Relaxed structures from a DFT study of O on P's site at the In core of the 30° Shockley partial in InP (F-43m)

They can include metastable forms and reference structures, such as a clean host or a free molecule. Learned potentials proposed many of the starting structures, and made any amorphous part.

The defect in the perfect supercell (In288OP287, charge -1), relaxed in r2SCAN:
576
Lattice="21.7031 -20.4618 0 21.7031 20.4618 0 0 0 16.707" pbc="T T T"
P 21.697 -17.91 -0.001
In 24.108 -17.055 -0.001
P 16.878 -14.5 -0.001
P 24.113 -14.496 -0.001
In 19.289 -13.646 -0.001
In 26.525 -13.64 -0.001
P 12.056 -11.087 0
P 19.291 -11.086 0
P 26.529 -11.083 -0.001
In 14.468 -10.234 0
In 21.703 -10.232 -0.001
P 14.468 -7.674 0
P 21.704 -7.674 0
In 9.644 -6.822 0
In 16.88 -6.821 0
In 24.118 -6.821 0
P 9.643 -4.263 0
P 16.88 -4.263 0
P 24.12 -4.263 0
In 4.814 -3.412 0
In 12.055 -3.41 0
In 19.293 -3.41 0
In 26.537 -3.415 -0.001
P 4.819 -0.854 -0.001
P 12.056 -0.851 0
P 19.292 -0.852 0
P 26.531 -0.855 -0.001
In 7.23 0.001 0
In 14.468 0.003 0
In 21.706 -0.001 0
P 7.233 2.559 -0.001
P 14.467 2.561 0
P 21.703 2.557 0
P 28.94 2.552 -0.001
In 9.644 3.417 -0.001
In 16.878 3.417 0
In 24.117 3.408 0
In 31.355 3.399 0
P 9.647 5.974 -0.001
P 16.876 5.974 -0.002
P 24.114 5.966 0
P 31.349 5.961 0
In 19.289 6.825 -0.001
In 26.527 6.817 0
In 33.76 6.815 0
P 19.287 9.381 -0.001
P 26.525 9.376 0
In 21.698 10.232 0
In 28.937 10.227 0
P 21.697 12.789 -0.001
P 28.935 12.786 0
In 24.107 13.64 -0.001
In 16.859 13.654 0.002
P 24.106 16.198 -0.001
P 34.954 -4.256 2.023
In 20.492 -17.056 2.087
P 20.496 -14.497 2.088
P 27.731 -14.494 2.088
In 15.673 -13.646 2.087
In 22.907 -13.643 2.087
P 15.674 -11.086 2.088
P 22.91 -11.084 2.088
P 30.145 -11.081 2.087
In 18.085 -10.233 2.088
In 25.322 -10.23 2.087
In 32.556 -10.219 2.085
P 10.85 -7.675 2.089
P 18.086 -7.674 2.088
P 25.325 -7.673 2.088
P 32.559 -7.666 2.081
In 13.262 -6.822 2.088
In 20.499 -6.821 2.088
In 27.739 -6.818 2.085
In 34.976 -6.807 2.076
P 6.024 -4.264 2.088
P 13.262 -4.263 2.089
P 20.5 -4.262 2.089
P 27.757 -4.262 2.08
In 8.435 -3.411 2.088
In 15.674 -3.409 2.089
In 22.915 -3.412 2.088
In 30.187 -3.42 2.058
In 37.366 -3.427 2.076
P 1.198 -0.856 2.086
P 8.437 -0.853 2.088
P 15.674 -0.851 2.088
P 22.912 -0.853 2.089
P 30.153 -0.861 2.082
P 37.371 -0.862 2.081
In 3.609 -0.003 2.087
In 10.849 0.003 2.088
In 18.086 0.003 2.088
In 25.327 -0.004 2.088
In 32.577 -0.041 2.058
In 39.777 -0.008 2.085
P 32.56 2.532 2.08
P 3.614 2.556 2.087
P 10.85 2.56 2.087
P 18.084 2.56 2.088
P 25.322 2.555 2.088
P 39.785 2.553 2.087
In 6.025 3.411 2.088
In 13.261 3.418 2.087
In 20.497 3.412 2.088
In 27.736 3.403 2.088
In 34.964 3.4 2.085
P 13.261 5.975 2.086
P 20.495 5.969 2.088
P 27.732 5.963 2.089
P 34.965 5.961 2.088
In 8.44 6.825 2.087
In 15.67 6.839 2.084
In 22.907 6.82 2.088
In 30.145 6.814 2.089
P 15.664 9.397 2.074
P 22.906 9.378 2.088
P 30.142 9.374 2.089
In 18.078 10.237 2.086
In 25.318 10.229 2.088
In 32.554 10.228 2.089
P 18.078 12.793 2.084
P 25.317 12.787 2.088
In 20.487 13.644 2.086
In 27.728 13.639 2.088
P 20.475 16.2 2.075
In 22.888 17.047 2.084
In 33.776 -3.423 4.141
P 21.7 -17.906 4.176
In 24.111 -17.053 4.176
P 16.879 -14.497 4.176
P 24.113 -14.495 4.176
In 19.29 -13.644 4.176
In 26.525 -13.641 4.176
P 12.057 -11.088 4.177
P 19.292 -11.085 4.176
P 26.527 -11.083 4.176
In 14.468 -10.234 4.176
In 21.704 -10.231 4.176
In 28.94 -10.228 4.175
P 14.468 -7.674 4.177
P 21.706 -7.673 4.177
P 28.941 -7.673 4.175
In 9.643 -6.822 4.177
In 16.88 -6.821 4.177
In 24.119 -6.82 4.176
In 31.357 -6.82 4.171
P 9.643 -4.264 4.177
P 16.881 -4.262 4.177
P 24.125 -4.263 4.175
P 31.358 -4.264 4.17
P 38.575 -4.263 4.173
In 4.814 -3.413 4.176
In 12.055 -3.41 4.177
In 19.294 -3.41 4.177
In 26.544 -3.416 4.169
P 4.818 -0.854 4.176
P 12.055 -0.852 4.177
P 19.292 -0.851 4.177
P 26.534 -0.856 4.175
P 33.763 -0.863 4.17
P 40.989 -0.855 4.175
In 7.229 0 4.176
In 14.467 0.003 4.177
In 21.706 -0.001 4.177
In 28.95 -0.011 4.172
In 36.172 -0.01 4.171
P 28.942 2.55 4.175
P 7.232 2.557 4.176
P 14.467 2.561 4.176
P 21.703 2.557 4.177
P 36.171 2.552 4.175
In 9.644 3.413 4.176
In 16.878 3.418 4.176
In 24.117 3.408 4.177
In 31.358 3.393 4.169
In 38.58 3.405 4.175
P 9.645 5.969 4.176
P 16.875 5.975 4.173
P 24.114 5.966 4.177
P 31.351 5.956 4.175
In 12.056 6.827 4.176
In 19.288 6.824 4.176
In 26.527 6.816 4.177
In 33.76 6.814 4.176
P 12.056 9.382 4.175
P 19.287 9.381 4.175
P 26.524 9.375 4.177
In 14.468 10.239 4.173
In 21.698 10.232 4.176
In 28.936 10.227 4.178
P 14.464 12.793 4.173
P 21.698 12.789 4.175
P 28.935 12.786 4.177
In 16.875 13.643 4.175
In 24.108 13.64 4.176
P 24.105 16.198 4.173
In 19.282 17.047 4.173
In 21.696 20.458 4.176
In 20.493 -17.055 6.265
P 20.496 -14.496 6.265
P 27.731 -14.494 6.265
In 15.673 -13.646 6.265
In 22.908 -13.642 6.265
P 15.674 -11.086 6.265
P 22.909 -11.084 6.265
P 30.143 -11.082 6.265
In 18.085 -10.232 6.265
In 25.322 -10.23 6.265
P 10.85 -7.676 6.265
P 18.087 -7.674 6.265
P 25.324 -7.673 6.265
P 32.555 -7.671 6.265
In 13.261 -6.822 6.265
In 20.499 -6.82 6.265
In 27.739 -6.821 6.265
In 34.968 -6.814 6.264
P 6.022 -4.264 6.265
P 13.262 -4.263 6.265
P 20.502 -4.262 6.265
P 27.741 -4.264 6.265
P 34.959 -4.259 6.265
In 8.434 -3.411 6.265
In 15.674 -3.409 6.265
In 22.919 -3.412 6.265
In 30.159 -3.417 6.265
In 37.37 -3.417 6.265
P 1.201 -0.854 6.265
P 8.437 -0.853 6.265
P 15.674 -0.851 6.265
P 22.913 -0.854 6.265
P 30.149 -0.859 6.265
P 37.374 -0.856 6.265
In 3.611 -0.002 6.265
In 10.848 0.001 6.265
In 18.086 0.004 6.265
In 25.329 -0.006 6.265
In 32.565 -0.015 6.265
In 39.783 -0.006 6.265
P 32.557 2.547 6.265
P 3.615 2.556 6.265
P 10.849 2.559 6.265
P 18.083 2.562 6.265
P 25.323 2.554 6.265
P 39.786 2.554 6.265
In 6.026 3.41 6.265
In 13.261 3.415 6.265
In 20.497 3.412 6.265
In 27.738 3.402 6.265
In 34.967 3.401 6.265
P 13.261 5.971 6.265
P 20.495 5.969 6.265
P 27.733 5.962 6.265
P 34.965 5.962 6.265
In 8.44 6.824 6.265
In 15.673 6.827 6.265
In 22.907 6.82 6.265
In 30.147 6.81 6.265
P 15.67 9.383 6.265
P 22.906 9.378 6.265
P 30.143 9.371 6.265
In 10.853 10.236 6.265
In 18.082 10.234 6.265
In 25.317 10.229 6.265
In 32.553 10.227 6.265
P 18.082 12.79 6.265
P 25.316 12.788 6.265
In 20.492 13.642 6.265
In 27.727 13.639 6.265
P 20.49 16.199 6.265
In 22.9 17.049 6.265
P 21.7 -17.906 8.354
In 24.111 -17.053 8.354
P 16.879 -14.497 8.354
P 24.114 -14.495 8.354
In 19.29 -13.644 8.354
In 26.525 -13.641 8.354
P 12.056 -11.088 8.353
P 19.291 -11.085 8.354
P 26.527 -11.084 8.354
In 14.468 -10.234 8.354
In 21.703 -10.231 8.354
In 28.94 -10.228 8.355
P 14.468 -7.674 8.353
P 21.705 -7.673 8.354
P 28.941 -7.672 8.355
In 9.643 -6.822 8.353
In 16.88 -6.821 8.353
In 24.119 -6.82 8.354
In 31.357 -6.82 8.36
P 9.643 -4.264 8.354
P 16.881 -4.262 8.353
P 24.124 -4.263 8.354
P 31.357 -4.264 8.36
P 38.576 -4.262 8.357
In 4.813 -3.413 8.355
In 12.055 -3.41 8.354
In 19.294 -3.41 8.353
In 26.544 -3.416 8.361
In 33.775 -3.423 8.389
P 4.818 -0.854 8.354
P 12.055 -0.852 8.354
P 19.293 -0.851 8.353
P 26.533 -0.856 8.355
P 33.763 -0.863 8.36
P 40.989 -0.855 8.355
In 7.229 0 8.354
In 14.467 0.003 8.354
In 21.707 -0.001 8.353
In 28.95 -0.011 8.359
In 36.172 -0.01 8.359
P 28.942 2.55 8.355
P 7.232 2.557 8.354
P 14.467 2.561 8.354
P 21.703 2.557 8.353
P 36.171 2.552 8.355
In 9.643 3.413 8.354
In 16.878 3.418 8.355
In 24.117 3.407 8.353
In 31.358 3.393 8.361
In 38.58 3.405 8.354
P 9.645 5.969 8.354
P 16.875 5.975 8.357
P 24.114 5.966 8.353
P 31.351 5.956 8.355
In 12.056 6.827 8.355
In 19.288 6.824 8.354
In 26.527 6.816 8.353
In 33.76 6.814 8.354
P 12.056 9.382 8.355
P 19.287 9.381 8.355
P 26.525 9.375 8.353
In 14.468 10.239 8.357
In 21.698 10.232 8.354
In 28.937 10.227 8.353
P 14.464 12.793 8.356
P 21.697 12.79 8.355
P 28.935 12.786 8.353
In 16.874 13.643 8.355
In 24.108 13.641 8.354
P 24.104 16.199 8.357
In 19.282 17.047 8.357
In 21.695 20.458 8.354
In 20.492 -17.057 10.443
P 20.496 -14.497 10.442
P 27.731 -14.494 10.442
In 15.673 -13.646 10.443
In 22.907 -13.643 10.442
P 15.674 -11.086 10.442
P 22.909 -11.084 10.442
P 30.145 -11.081 10.443
In 18.085 -10.233 10.442
In 25.322 -10.23 10.443
In 32.556 -10.218 10.444
P 10.85 -7.675 10.442
P 18.086 -7.674 10.442
P 25.324 -7.673 10.442
P 32.559 -7.665 10.449
In 13.262 -6.821 10.442
In 20.499 -6.821 10.442
In 27.739 -6.818 10.445
P 6.024 -4.264 10.442
P 13.262 -4.263 10.442
P 20.5 -4.263 10.441
P 27.756 -4.262 10.449
In 8.435 -3.411 10.442
In 15.674 -3.409 10.441
In 22.915 -3.412 10.441
P 1.198 -0.856 10.444
P 8.437 -0.853 10.442
P 15.674 -0.851 10.442
P 22.912 -0.854 10.442
P 30.153 -0.862 10.448
P 37.37 -0.862 10.449
In 3.609 -0.003 10.443
In 10.849 0.003 10.442
In 18.086 0.003 10.442
In 25.327 -0.004 10.442
In 39.776 -0.008 10.444
P 32.56 2.532 10.449
P 3.614 2.556 10.443
P 10.85 2.56 10.443
P 18.084 2.56 10.442
P 25.322 2.555 10.442
P 39.785 2.553 10.443
In 6.025 3.411 10.443
In 13.261 3.418 10.443
In 20.497 3.411 10.442
In 27.736 3.403 10.442
In 34.964 3.4 10.445
P 13.261 5.974 10.444
P 20.495 5.969 10.442
P 27.732 5.963 10.442
P 34.965 5.962 10.442
In 8.44 6.825 10.443
In 15.67 6.84 10.446
In 22.908 6.82 10.441
In 30.145 6.814 10.441
P 22.906 9.378 10.442
P 30.143 9.374 10.441
In 18.078 10.237 10.444
In 25.318 10.229 10.442
In 32.554 10.228 10.442
P 18.078 12.793 10.446
P 25.317 12.787 10.442
In 20.487 13.644 10.444
In 27.728 13.639 10.442
In 22.888 17.047 10.447
In 34.975 -6.805 10.453
P 34.953 -4.256 10.508
In 30.187 -3.421 10.473
In 37.364 -3.427 10.453
In 32.578 -0.041 10.473
P 15.663 9.397 10.456
P 20.474 16.2 10.456
P 21.697 -17.91 12.531
In 24.107 -17.055 12.531
P 16.878 -14.5 12.531
P 24.113 -14.496 12.531
In 19.289 -13.646 12.531
In 26.525 -13.64 12.531
P 12.056 -11.087 12.53
P 19.291 -11.086 12.53
P 26.528 -11.083 12.531
In 14.468 -10.234 12.53
In 21.703 -10.232 12.53
In 28.942 -10.225 12.533
P 14.468 -7.674 12.53
P 21.704 -7.674 12.53
P 28.944 -7.671 12.531
In 9.644 -6.822 12.53
In 16.88 -6.821 12.53
In 24.118 -6.821 12.53
In 31.357 -6.806 12.544
P 9.643 -4.263 12.53
P 16.88 -4.263 12.53
P 24.12 -4.263 12.53
In 4.814 -3.412 12.531
In 12.055 -3.41 12.53
In 19.293 -3.41 12.53
In 26.537 -3.415 12.53
P 4.819 -0.854 12.531
P 12.056 -0.851 12.53
P 19.292 -0.852 12.53
P 26.531 -0.856 12.531
P 40.98 -0.86 12.533
In 7.23 0.001 12.531
In 14.468 0.003 12.53
In 21.706 -0.001 12.53
In 28.948 -0.01 12.536
In 36.159 -0.015 12.544
In 43.39 -0.008 12.532
P 36.17 2.548 12.531
P 7.233 2.559 12.531
P 14.467 2.561 12.531
P 21.703 2.557 12.53
P 28.94 2.552 12.531
In 9.644 3.417 12.531
In 16.879 3.417 12.53
In 24.117 3.408 12.53
In 31.355 3.399 12.53
In 38.578 3.401 12.533
P 9.647 5.974 12.531
P 16.876 5.974 12.531
P 24.114 5.966 12.53
P 31.349 5.961 12.53
In 12.057 6.836 12.532
In 19.289 6.825 12.531
In 26.527 6.817 12.53
In 33.76 6.815 12.53
P 12.058 9.392 12.533
P 19.288 9.381 12.531
P 26.525 9.376 12.53
In 21.698 10.232 12.53
In 28.936 10.227 12.53
In 14.457 10.282 12.546
P 21.697 12.789 12.531
P 28.935 12.786 12.53
In 24.107 13.64 12.531
In 16.86 13.654 12.529
P 24.106 16.198 12.532
In 19.238 17.043 12.547
P 31.419 -4.256 12.556
P 38.523 -4.257 12.571
P 33.776 -0.923 12.557
P 14.442 12.841 12.571
In 33.905 -3.515 12.773
In 20.481 -17.065 14.619
P 20.493 -14.503 14.619
P 27.736 -14.489 14.619
In 15.673 -13.646 14.618
In 22.904 -13.646 14.619
P 15.674 -11.086 14.619
P 22.908 -11.087 14.619
P 30.159 -11.066 14.618
In 10.851 -10.234 14.619
In 18.085 -10.233 14.618
In 25.321 -10.232 14.618
In 32.574 -10.181 14.618
P 10.85 -7.675 14.619
P 18.086 -7.674 14.619
P 25.322 -7.674 14.619
P 32.601 -7.622 14.618
In 13.262 -6.821 14.619
In 20.499 -6.821 14.619
In 27.737 -6.82 14.618
In 34.963 -6.537 14.617
P 6.024 -4.264 14.619
P 13.262 -4.263 14.619
P 20.499 -4.263 14.618
P 27.741 -4.263 14.618
O 34.974 -4.27 14.627
In 37.108 -3.504 14.617
In 8.436 -3.411 14.619
In 15.674 -3.409 14.619
In 22.914 -3.412 14.618
In 30.164 -3.427 14.616
P 1.199 -0.855 14.619
P 8.438 -0.852 14.619
P 15.674 -0.851 14.619
P 22.911 -0.854 14.619
P 30.155 -0.863 14.618
P 37.343 -0.916 14.618
In 3.609 -0.002 14.618
In 10.849 0.003 14.619
In 18.086 0.003 14.619
In 25.326 -0.004 14.618
In 32.575 -0.016 14.616
In 39.747 -0.037 14.618
P 32.556 2.547 14.619
P 39.776 2.534 14.618
P 3.615 2.557 14.619
P 10.85 2.56 14.619
P 18.084 2.56 14.619
P 25.322 2.555 14.618
In 6.026 3.414 14.618
In 13.261 3.418 14.619
In 20.497 3.411 14.618
In 27.736 3.405 14.618
In 34.965 3.402 14.618
P 13.262 5.974 14.619
P 20.496 5.969 14.618
P 27.732 5.964 14.619
P 34.965 5.964 14.619
In 8.444 6.838 14.618
In 15.671 6.837 14.618
In 22.908 6.82 14.619
In 30.145 6.814 14.618
P 15.668 9.393 14.619
P 22.906 9.378 14.618
P 30.142 9.374 14.619
In 18.079 10.242 14.618
In 25.318 10.229 14.619
P 18.073 12.796 14.619
P 25.317 12.787 14.619
In 20.483 13.641 14.618
In 27.728 13.639 14.619
P 20.48 16.198 14.619
In 22.891 17.048 14.619
In 33.897 -3.509 16.476
In 28.942 -10.226 16.704
P 28.945 -7.67 16.705
In 31.358 -6.808 16.692
P 31.415 -4.258 16.68
P 38.523 -4.257 16.664
P 33.776 -0.919 16.68
P 40.981 -0.861 16.704
In 28.948 -0.01 16.701
In 36.161 -0.015 16.693
In 43.39 -0.008 16.705
P 36.169 2.548 16.705
In 38.578 3.401 16.704
In 12.057 6.837 16.705
P 12.058 9.392 16.704
In 14.458 10.283 16.691
P 14.441 12.842 16.663
In 19.238 17.042 16.691
